DFT (r2SCAN) gives tetragonal Ge₂MgTb₂ in P4/mbm, #127 a bulk resistivity at room temperature of 38.8 uOhm cm.
hybrid DFT (HSE06) predicts that orthorhombic CdInMg₅NaO₈ in Immm, #71 has a calculated energy gap of 4.32 eV.
DFT (r2SCAN) gives a (111)-oriented surface of cubic AlNb₆Pt in Pm-3, #200 an electron work function of 3.93 eV.
DFT (r2SCAN) gives rhombohedral Ca₂Mg₂Zn₁₅ in R-3m, #166 a shear elastic modulus of 43 GPa and a Young's modulus of 109 GPa.
r2SCAN+rVV10 predicts that rhombohedral Ga₂HgSe₂Si₆ in R-3m, #166 has a shear elastic modulus of 25 GPa and a Young's modulus of 63 GPa.
r2SCAN's bands fitted to HSE06's (with spin-orbit coupling) predicts that monoclinic HgSb₃Zn₂ in P2₁/c, #14 (temperature: 600, bands: hse06, carriers: holes, doping: 19) has a bandgap of the input band structure (HSE06 with SOC) of 0.57 eV.
DFT (r2SCAN) gives the (10-11) surface of WB6O12 in R-3 a γ_surf of 0.48 J/m².
HSE06, on the structure from r2SCAN+U, of the electrons alone, at long wavelengths predicts that orthorhombic FeO₈V₃ in Amm2, #38 has an optical index n of 2.527 and an optical anisotropy Δn of 0.259.
r2SCAN+U predicts that a (210)-oriented surface of cubic NiO₂ in Fd-3m, #227 (nonmagnetic calculation) has a γ_surf of 1.87 J/m².
r2SCAN+U predicts that monoclinic Be₄CuO₅ in C2, #5 has a calculated energy gap of 1.60 eV.
Boltzmann equation in PET-MAD, on a structure that the potential relaxed and DFT didn't gives monoclinic Ba₂C₃ in C2/m, #12 (temperature: 300) a proportion of lattice thermal conductivity due to interband phonon tunnelling at 300 K (Boltzmann transport, machine-learned interatomic potential) of 1.52 %, a 4-phonon scattering normalised by total scattering for heat-transporting modes at 300 K (phonon Boltzmann equation, MLFF) of 8.9 %, a MLIP-BTE mean free path Λ_50 at 50% thermal conductivity accumulation at 300 K of 32.6 nm, a 300 K lattice thermal conductivity (LTC) along a from the Peierls–Boltzmann equation using a machine-learned potential of 7.40 W/mK, a phononic thermal conductivity κ_ph parallel to the crystallographic b axis at 300 K from the BTE with a machine learning potential (MLP) of 6.21 W/mK and a κ_ph ∥ c (300 K, BTE, ML potential) of 5.70 W/mK.
r2SCAN+rVV10 gives chalcopyrite AuInS₂ a total magnetic moment per atom of 0.00 μB/atom.
r2SCAN+U, with HSE06's ε∞ predicts that LuO₃V perovskite has a wavenumber of the highest vibrational mode at the Brillouin zone center with TO–LO splitting of 717 1/cm and a greatest of the three principal refractive indices of 2.20.
DFT (r2SCAN) predicts that orthorhombic CaO₆PtSn₂ in Cmmm, #65 (temperature: 300) has a four-phonon contribution to the total scattering rate of heat-carrying phonons at 300 K (BTE, r2SCAN) of 5.0 % and a r2SCAN BTE mean free path Λ_50 at 50% thermal conductivity accumulation at 300 K of 94.6 nm.
r2SCAN+rVV10 gives monoclinic S₆Sc₃Y₂ in C2/m, #12 a volume per atom of 20.5 Å3/atom.
r2SCAN+rVV10 with the gap of HSE06, with independent particles predicts that monoclinic As₄CdHg in Pc, #7 has a film k at 365 nm of 1.79 and a film RI at 365 nm of 3.17.
DFT (PBEsol) gives monoclinic GaLiO₆Ti₂ in C2/m, #12 a high-frequency dielectric constant ε_∞ of 5.05, a lowest zone-center optical phonon frequency of -131 1/cm and a wavenumber of the highest vibrational mode at the Brillouin zone center with TO–LO splitting of 775 1/cm.
r2SCANh gives Bi2Ti3O9 in P21/m a total magnetic moment per atom of 0.00 μB/atom.
r2SCAN+rVV10 predicts that monoclinic As₃Bi₄Se in Pm, #6 has a calculated density of 8.54 g cm⁻³, an energy relative to competing phases of 57 meV/atom, a cohesive energy of 2.81 eV atom⁻¹ and a total density of states (TDOS) at E_F of 0.36 per eV per atom.
hybrid DFT (HSE06) predicts that trigonal As₂CdMgZn in P3m1, #156 has a highest Γ-point phonon frequency without LO–TO splitting (HSE06) of 240 1/cm, an integrated molar absorption coefficient of the strongest IR line at the HSE06 level of 1236 km/mol per formula unit, a HSE06 total integrated infrared absorption intensity per unit volume of 16.75 km/mol per Å³, a HSE06 IR intensity ratio I_max/ΣI of 67 % and a strongest IR-active phonon frequency from the HSE06 hybrid functional of 212 1/cm.
r2SCAN+rVV10 gives monoclinic As₄Ta in C2/c, #15 a bulk modulus of 98 GPa.
HSE06+D3 predicts that monoclinic As₂S₃ in P2₁/c, #14 has a total magnetic moment per atom of 0.00 μB/atom.
r2SCAN+rVV10 gives a (010)-oriented surface of orthorhombic Br₂ClSc in Immm, #71 a γ_surf of 0.11 J/m².
DFT (r2SCAN) gives tetragonal In₃Sb₂Sn₃ in P-4m2, #115 a calculated energy gap of 0.00 eV.
DFT (r2SCAN) predicts that orthorhombic FeIr₅ in Cmmm, #65 has a shear elastic modulus of 192 GPa and a Young's modulus of 482 GPa.
r2SCAN+rVV10 gives K4Pt in R-3m a calculated density of 2.36 g cm⁻³, an energy relative to competing phases of 144 meV/atom, a cohesive energy of 1.90 eV atom⁻¹ and a total density of states (TDOS) at E_F of 0.38 per eV per atom.
r2SCAN+U gives monoclinic Ba₄FeO₁₂SrW₂ in P2/m, #10 a maximum local moment m_max of 3.52 μ_B, a net magnetization of 0.00 T and an energy by which FM order is favored over the best competing order of -5 meV per magnetic atom.
hybrid DFT (HSE06) predicts that trigonal AgN₄NaTa₂ in P-3m1, #164 has a total magnetic moment per atom of 0.00 μB/atom.
DFT (r2SCAN) predicts that rhombohedral Gd₆O₁₂W in R-3, #148 has a r2SCAN BTE mean free path Λ_50 at 50% thermal conductivity accumulation at 300 K of 46.7 nm and a four-phonon contribution to the total scattering rate of heat-carrying phonons at 300 K (BTE, r2SCAN) of 7.7 %.
hybrid DFT (HSE06) gives orthorhombic GeK₃LiO₄ in Pbca, #61 a calculated minimum direct band gap of 4.85 eV.
DFT (r2SCAN) predicts that monoclinic B₂O₇SiSr₂ in P2₁, #4 (nonmagnetic calculation) has a calculated density of 4.20 g cm⁻³ and a cohesive energy of 6.35 eV atom⁻¹.
DFT (r2SCAN) predicts that hexagonal GaInNi₂ in P-6m2, #187 has a calculated density of 8.06 g cm⁻³, an energy relative to competing phases of 45 meV/atom, a cohesive energy of 3.89 eV atom⁻¹ and a total density of states (TDOS) at E_F of 0.36 per eV per atom.